Within r2SCAN with HSE06's shift, amorphous Si54B46 oxynitride with 25% N (remark: a learned potential made the glass) is found to have a calculated Tauc gap energy E_T of 5.56 eV and an index of refraction at 633 nm of 1.564.

Within HSE06 hybrid DFT, amorphous As27Ge18Sb10Te36.9Se8.1 (remark: a learned potential made the glass) is found to have a calculated E_g (without band tails) of 1.45 eV.